Calculated properties

We ran r2SCAN meta-GGA on chalcopyrite magnesium germanium diarsenide and found that its electronic permittivity by r2SCAN is 10.02.